Computed values

- α-cristobalite SiO2(101) with 4.9 single silanols per nm², reaction O-Si(SiCl3)Cl2* + H2O2 → O-Si(SiCl3)Cl(OOH)* + HCl (co-reactant's ligand exchange; following O-H* + Si2Cl6 → O-Si(SiCl3)Cl2* + HCl; the grafted Si is bonded to one O of the surface; SiCl3 = trichlorosilyl), 1.63 nm² cell: HSE06-D3(BJ)//r2SCAN+rVV10 (remark: not checked against measurements) adsorption energy before reaction (negative if bound) -0.60 eV, reaction energy (from the separated reactants to the separated products) 0.03 eV, reaction energy (from the separated reactants to the separated products, at the best site found) -0.14 eV, reaction energy (from the separated reactants to the adsorbed products, before desorption) -0.36 eV, desorption energy of the gaseous product 0.40 eV